Computed values

TiAlV2C4 [C2/m] | MACE-MPA-0 (machine-learned potential) | incompressibility 264 GPa
BaAu2Bi4 [P42/mnm] | DFT (PBEsol) | incompressibility 61 GPa
TaRuCoZn [F-43m] | SevenNet-0 (machine-learned potential) | incompressibility 204 GPa
LuAlF6 [Fm-3m] | DFT (PBEsol) | incompressibility 104 GPa
BaSrSn2Zn2Sb4 [Cm] | MACE-MPA-0 (machine-learned potential) | incompressibility 34 GPa
Ba2LiAg3InGe3 [P-4m2] | PET-OMat-S (machine-learned potential) | incompressibility 47 GPa
PtNi2PdGe2Si2 [I4mm] | PET-OMat-S (machine-learned potential) | incompressibility 144 GPa
GaAl3As2P2 [Pm] | DFT (r2SCAN) | incompressibility 83 GPa
ordered Cd0.25Hg0.75Se [I-42m] | PET-OMat-S (machine-learned potential) | incompressibility 41 GPa
TiMnGaC [P63mc] | DFT (r2SCAN) (remark: doubtful) | incompressibility 110 GPa
YbPd2Pt [P4/mmm] | PET-OMat-S (machine-learned potential) | incompressibility 146 GPa
Mg6CdZnO8 [C2/m] | DFT (PBEsol) | incompressibility 157 GPa
YAgS2 [P-421m] | DFT (PBEsol) | incompressibility 71 GPa
Al2Si2S5O [Cm] | Hartree-Fock | incompressibility 91 GPa
SrPb5Te6 [P-31m] | N12 | incompressibility 38 GPa
Pd9NiSn2 [P4/mmm] | DFT (r2SCAN) (remark: not the ground state; doubtful) | incompressibility 174 GPa